Calculated properties

When intermetallic Sc3Pt2Au3 (P-62m) is calculated with DFT-r2SCAN, the electric field gradient Vzz at Au is 30.4 ×10²¹ V/m², the quadrupole asymmetry parameter for gold is 0.06, the Au NQCC (absolute value) is 402 MHz and the Au NQR frequency ν_NQR (highest line) is 201 MHz. When the point defect Nb_Sc in wolframite-type scandium niobate (P2/c) is calculated with r2SCAN with HSE06 band edges, the trap level Et − Ev (2+/+) is 3.96 eV, the trap depth Ec − Et (2+/+) is 1.16 eV, the trap level Et − Ev (+/0) is 4.32 eV, the trap depth Ec − Et (+/0) is 0.81 eV, the trap level Et − Ev (0/-) is 4.71 eV and the trap depth Ec − Et (0/-) is 0.41 eV. We ran r2SCAN+rVV10 on the 197Au Mössbauer spectrum of FrAgAu2S2 (C2/m) and found that its ΔEQ(Au) is -5.36 mm/s, its electric field gradient Vzz at Au is -50.4 ×10²¹ V/m² and its quadrupole asymmetry parameter for gold is 0.13. We ran DFT-r2SCAN on the 121Sb Mössbauer spectrum of Sc6CrSb2 (scandium chromium antimonide) (P-62m) and found that its nuclear quadrupole coupling constant of antimony is -0.76 mm/s and its electric field gradient Vzz at Sb is 1.73 ×10²¹ V/m². When VMoTe4 (vanadium molybdenum telluride) (Cm) is calculated with DFT-r2SCAN, the antiferromagnetic transition temperature is 95 K, the maximum magnon velocity v_max is 37 km s⁻¹ and the slowest magnon speed is 14 km s⁻¹. We ran DFT-r2SCAN on intermetallic Pd2AuGa4 (C2/m) and found that its electric field gradient Vzz at Au is -31.4 ×10²¹ V/m² and its quadrupole asymmetry parameter for gold is 0.54. When Au3TiTe4 (gold titanium telluride) (P-43m) is calculated with r2SCAN+rVV10, the electric field gradient Vzz at Au is -8.69 ×10²¹ V/m², the quadrupole asymmetry parameter for gold is 0.00, the Au NQCC (absolute value) is 115 MHz and the Au NQR frequency ν_NQR (highest line) is 57.5 MHz. We ran r2SCAN+U on SrFeRuO6 (P312) and found that its u_rms of O along c at 298 K is 0.097 Å and its rms displacement of O perpendicular to c at 298 K is 0.088 Å. We ran r2SCAN+rVV10 shifted to the HSE06 gap on AuS2Cl2 (P-1) and found that its optical constant n at 589 nm is 2.36. We ran r2SCAN with HSE06 band edges on Sn on Ba's site in BaSn2O3 (C2/c) (in the growth that favours it most) (remark: further charges may be stable) and found that its formation energy with the Fermi level at midgap is 0.84 eV. When intermetallic MoNiIr (Imm2) is calculated with DFT-r2SCAN, the electric field gradient Vzz at Mo is 1.29 ×10²¹ V/m², the quadrupole asymmetry parameter for molybdenum is 0.08, the Mo NQCC (absolute value) is 0.688 MHz and the Mo NQR frequency ν_NQR (highest line) is 0.206 MHz. We ran r2SCAN with spin–orbit coupling on intermetallic Sc12Co5Sn (Immm) and found that its MAE per unit volume is 0.0079 MJ/m³ and its magnetocrystalline energy is 0.0058 meV per magnetic atom. When the 197Au Mössbauer spectrum of intermetallic Y2Au2Zn3 (C2/m) is calculated with DFT-r2SCAN, the ΔEQ(Au) is 1.61 mm/s, the electric field gradient Vzz at Au is 14.5 ×10²¹ V/m² and the quadrupole asymmetry parameter for gold is 0.55. When PtS2 (platinum disulfide) (R-3m) is calculated with r2SCAN+rVV10 shifted to the HSE06 gap, the α_dir(589 nm) is 7.1 per μm. We ran r2SCAN with spin–orbit coupling on YMn2AlC (yttrium manganese aluminum carbide) (Cmcm) and found that its orbital magnetic moment of yttrium with spins along the a axis is -0.001 μB, its orbital magnetic moment of manganese with spins along the a axis is 0.012 μB, its orbital magnetic moment of carbon with spins along the a axis is -0.002 μB, its Y orbital magnetic moment (spin quantization axis along c) is -0.003 μB, its Mn orbital magnetic moment (spin quantization axis along c) is 0.006 μB and its C orbital magnetic moment (spin quantization axis along c) is -0.003 μB. When a film of R-3m Bi2GeTe4 (0001) on P2_1/c As2S3 (010) is calculated with r2SCAN+rVV10 with HSE06 band edges (remark: this method missed its lab check), the conduction-band edge of the film above that of the substrate is -1.53 eV. We ran DFT-r2SCAN on Ag2TcO2F4 (C2/m) and found that its magnetization is 0.092 T. We ran r2SCAN with HSE06 band edges on the point defect Al_Zn in LN-type zinc metatitanate (in the growth that favours it most) (remark: further charges may be stable) and found that its formation energy (charge 0, Fermi level at VBM) is 0.97 eV. When intermetallic V6WFe (Amm2) is calculated with DFT-r2SCAN, the modulus of rigidity is 65.8 GPa. We ran DFT-HSE06 on NbI3 (C2/c) and found that its computed min. direct gap is 1.10 eV. We ran r2SCAN with spin–orbit coupling on VCrB (vanadium chromium boride) (Cmcm) and found that its Cr orbital magnetic moment (spin quantization axis along b) is -0.008 μB and its Cr orbital magnetic moment (spin quantization axis along c) is -0.009 μB. When intermetallic Ba2PdAuAl4 (Amm2) is calculated with DFT-r2SCAN, the electric field gradient Vzz at Au is 20.4 ×10²¹ V/m² and the quadrupole asymmetry parameter for gold is 0.56. We ran r2SCAN with HSE06 band edges on Pb on Bi's site in α-Bi2O3 (P21/c) (site 4e at 0.02 0.18 0.36, in the growth that favours it most) and found that its formation energy with the Fermi level at midgap is 0.06 eV. We ran DFT-r2SCAN on Pu3Pd4 (R-3) and found that its spectral width of the indefinite-permittivity range is 0.00 eV.